Computed values

We ran PBEsol+DMFT on Pb substituting for Nb (5-fold site) in gamma-Nb4N3 (I4/mmm) (12.5% Pb) and found that its largest long-lived d-shell local moment in the paramagnetic state is 0.128 μ_B and its largest instantaneous d-electron local moment is 1.643 μ_B.